First-principles data

Compound, Space group, System, Method, Remark, Result
lithium hexathiohypodiphosphate, P-3m1, "P vacancy (VP), site 2d at 1/3 2/3 0.82", r²SCAN with HSE06 band edges, further charges may be stable, (+/−) charge transition level above the VBM 2.21 eV; (+/−) charge transition level below the CBM 1.52 eV
DyRh2Ge2, I4/mmm, "(001) surface, ending in Dy over Ge", r2SCAN, -, WF 2.74 eV